Computed values

[r2SCAN+rVV10] H-Si(110) surface with each top Si atom singly terminated, etch step (*Si)(*SiH)2Si• + CF4(g) → (*Si)(*SiH)2SiF + CF3(g) (the dangling bond taking F from CF4), lateral cell size: 1.25 nm²: length of the new silicon–fluorine bond in the reaction product = 1.62 angstrom